Computed values

## gas-phase reaction P(NMe2)3 + NH3 → P(NH2)(NMe2)2 + HNMe2
transition-state theory on r²SCAN-D4//PBE0-D3(BJ) results
remark: not checked against measurements; the barrier from the reactants' complex may be much higher
common logarithm of the pseudo-unimolecular rate constant in s⁻¹ at 200 °C with the co-reactant at 100 Pa: -17.5
common logarithm of the pseudo-unimolecular rate constant in s⁻¹ at 300 °C with the co-reactant at 100 Pa: -14.1
common logarithm of the pseudo-unimolecular rate constant in s⁻¹ at 400 °C with the co-reactant at 100 Pa: -11.7

## TiN (Fm-3m), free-standing (100) nanofilm (thickness 0.64 nm), 3-atomic-layer slab, ordered Cl adsorption on the top side at a coverage of 5.6 × 10¹⁴ atoms/cm², conduction along [001] at 300 K
PBEsol on rescaled r²SCAN geometries results
remark: not checked against measurements
G_ball/W: 6.84 G₀/nm
ballistic conductance per unit area: 0.840 ×10¹⁵ S/m²
ballistic conductance per unit area normalised by its bulk value: 0.742
electrical conductivity normalized to the bulk value for the same constant relaxation time: 0.612
ballistic conductance ratio G/G_clean (same crystallographic direction): 0.775

## a-InGaZnO4 functionalized with OH at 6.9 groups/nm², C atom (in C2H5Zn; bonded to 3 H and C) of the adsorbed product of the step O-H* + ZnEt2 → O-ZnEt* + C2H6, at a coverage of 0.86/nm²
HSE06 ΔSCF on r²SCAN+rVV10 geometries results
remark: its lab check passed, but had no case like this; one small patch, and a learned potential made the glass; the surface is metastable, as it has a lower form; the product may have lower forms
C 1s XPS binding energy referred to the vacuum level of the surface before adsorption and calibrated to a single measured peak: 289.44 eV

## aqueous complexation reaction [Ru(NH3)5(H2O)]2+ + NH3 = [Ru(NH3)6]2+ + H2O
r²SCAN-D4/SMD//B3LYP-D4 with 12 explicit outer waters results
remark: the same calculation in ωB97M-V/SMD missed its lab check; the method's mean absolute error on like measurements is 1.9 log units
common logarithm of the equilibrium binding constant at 25 °C: 5.8

## loss of one H atom from adsorbed SiH2Cl to the Ni(111) surface, leaving SiHCl* and H*
rev-vdW-DF2 results
remark: this method missed its lab check
reaction barrier measured from the adsorbed reactant: 0.16 eV

## displacement of H2O from [Ir(NH3)4(H2O)2]³⁺ by NH3 to form [Ir(NH3)5(H2O)]³⁺ in aqueous solution
DLPNO-CCSD(T)/CBS//B3LYP-D4 plus ωB97M-V/SMD solvation with no outer waters results
remark: the same calculation in ωB97M-V/SMD missed its lab check; the method's mean absolute error on like measurements is 9.5 log units
common logarithm of the equilibrium binding constant at 25 °C: 12.4

## Ru on Cu's site in amorphous Cu50Zr50, mean over sites
RPBE on r²SCAN geometries results
remark: not checked against measurements; a learned potential made the glass
substitutional defect formation energy (bulk Ru and bulk Cu reservoirs): -0.60 eV

## N2O precursor or reactant on an unpassivated β-Ga2O3(010) surface, molecular adsorbate, areal density 0.73 nm⁻²
RPBE-D3//r²SCAN+rVV10 results
remark: the surface is metastable, as it has a lower form
adsorption energy (negative if bound): -0.40 eV

## an isolated pair of neutral O and Ne atoms, lowest electronic state found, classical scattering by the repulsive part of the potential, by centre-of-mass energy
scalar-relativistic r²SCAN results
remark: not checked against measurements
momentum-transport cross section for collisions at 100 eV: 1.49 Å²
momentum-transport cross section for collisions at 300 eV: 0.815 Å²
momentum-transport cross section for collisions at 1000 eV: 0.354 Å²
momentum-transport cross section for collisions at 3000 eV: 0.127 Å²

## silver atom replacing indium in a free-standing InSe monolayer
HSE06 results
remark: a lower bound, as the guest's own compounds aren't counted; not checked against measurements
E_f (q = 0, In-rich, μ_Ag = μ(fcc Ag)): 1.69 eV
E_f (q = 0, Se-rich, μ_Ag = μ(fcc Ag)): 0.40 eV

## gaseous AlMe2(CH2tBu), name: dimethyl(neopentyl)aluminium
binary-encounter-Bethe (BEB) theory on Hartree-Fock orbitals with an ωB97M-V threshold results
remark: not checked against measurements
peak electron-impact total ionization cross section (TICS): 22.4 Å²
electron impact energy at maximum σ_ion: 72 eV

## gas-phase dissociation TiCl(OEt) → Ti(OEt) + Cl
B2GP-PLYP-D3(BJ)//ωB97X-D3(BJ) results
remark: not checked against measurements; a ground state's spin is unsure
bond dissociation energy at 0 K: 5.39 eV

## β-Si3N4(0001) with OH and NH coverages of 6.0 and 6.0 nm⁻², etch step (*N)2(*NH)Si(OH) + HF(g) → (*N)2SiF(OH)···*NH2 (HF adding across the Si-N back bond (to *NH)), in-plane cell area of 1.50 nm²
HSE06-D3(BJ)//r²SCAN+rVV10 results
remark: one edge is a state of the slab's back; the surface is metastable, as it has a lower form
calculated band gap of the thin slab before the reaction step, including surface states: 5.02 eV
highest occupied level of the slab relative to the vacuum level before reaction: -7.26 eV
LUMO level of the slab before the etch step (E_vac = 0): -2.24 eV
calculated E_g of the thin slab with adsorbed products, surface states included: 5.01 eV

## one Ru atom on free-standing pristine hexagonal bilayer SiO2
HSE06+rVV10 on r²SCAN+rVV10 geometries results
remark: not checked against measurements
through-sheet diffusion barrier from where the atom lands: 0.29 eV

## Σ11(332) [1-10]-axis symmetric tilt boundary in face-centered cubic copper
r2SCAN results
remark: this method missed its lab check
grain boundary energy per unit area: 0.771 J/m²
interfacial excess volume per unit area: 0.24 Å

## first transition state in the aqueous oxidation of the Si-H bond of Si(OSiH3)3-H (a cluster model of silicon's native oxide) by peracetic acid with HF, 3 further explicit waters, etchant at 1 mol/L, its parts already together, multistep oxidation; at this point: Si-O forms and H transfer
ωB97M-V/SMD//B3LYP-D4 results
Wiberg bond index of the Si–H bond to the leaving group: 0.81
IAO net charge q(Si) of the central atom: 1.62 e
IAO atomic charge on the departing H atom: -0.21 e
Si-O Wiberg bond order (forming bond): 0.29

## one In atom on free-standing monolayer 1H-MoS2 with Nb in place of one Mo, where it lands, in a periodic sheet of 81 atoms
HSE06+rVV10 on r²SCAN+rVV10 geometries results
energy of the highest occupied state referenced to the atom-side vacuum level: -5.96 eV
LUMO level, with the atom-side vacuum level as zero: -3.81 eV

## conversion of adsorbed CH3CH2OH and adsorbed fluorine into adsorbed CH3CH2O and adsorbed HF on Rh(111)
harmonic transition-state theory on rev-vdW-DF2 results
remark: this method missed its lab check on barriers; a lower minimum lies just before the saddle
log10 of the forward reaction rate per site in s⁻¹ at unit coverages and 200 °C: 13.0
log10 of the forward reaction rate per site in s⁻¹ at unit coverages and 300 °C: 13.1
log10 of the forward reaction rate per site in s⁻¹ at unit coverages and 400 °C: 13.1

## MgCp2 adsorbed on Mo(110), with half a layer of O in threefold hollows (2×1), molecular adsorbate, areal density 0.89 nm⁻²
r²SCAN+rVV10 results
remark: partly dissociated, with a bond stretched by over 18%
adsorbate net charge from Bader analysis: 0.44 e
change in surface work function due to the adsorbate: -0.73 eV

## isolated neutral B–Co diatomic system, lowest electronic state found, relative to the separated-atom limit
scalar-relativistic r²SCAN results
remark: not checked against measurements; r2SCAN's free Co atom has a configuration that isn't the lowest in CCSD(T)
pair interaction energy at an interatomic distance of 0.6 Å: 158.7 eV
pair interaction energy at an interatomic distance of 0.7 Å: 85.30 eV
pair interaction energy at an interatomic distance of 0.8 Å: 45.89 eV
pair interaction energy at an interatomic distance of 0.9 Å: 24.60 eV
pair interaction energy at an interatomic distance of 1 Å: 12.79 eV
pair interaction energy at an interatomic distance of 1.1 Å: 6.000 eV

## α-Al2O3 (R-3c), Au in an interstitial position (Au_i)
r2SCAN results
remark: the spin is unsure; a lower state may be missing; the guest may have taken a host atom's site
no. of unpaired e⁻ (charge +5): 0.0
no. of unpaired e⁻ (charge +4): 1
no. of unpaired e⁻ (charge +3): 2
no. of unpaired e⁻ (charge +2): 1
no. of unpaired e⁻ (charge +1): 0.0
m_loc(Au), q = +4, PAW-sphere projection: 0.40 μ_B

## gas-phase ligand exchange MoO2Br2 + Al(N(CH3)2)3 → MoO2(N(CH3)2)Br + Al(N(CH3)2)2Br
PW6B95-D3(BJ)//ωB97X-D3(BJ) results
remark: not checked against measurements
enthalpy of reaction at 298 K: -66.0 kJ/mol

## gaseous SnH3(SiMe3), name: trihydrido(trimethylsilyl)tin
CCSD(T)//ωB97X-D3(BJ) results
remark: not checked against measurements
vertical ionization energy: 9.22 eV
adiabatic ionisation energy: 8.29 eV

## Mo at the (21-31) twin boundary in hcp Ru, substituting on the most open Ru site, one solute atom per 0.93 nm²
r2SCAN results
remark: this method missed its lab check
segregation energy relative to a substitutional site in bulk Ru (negative = favorable segregation): -0.33 eV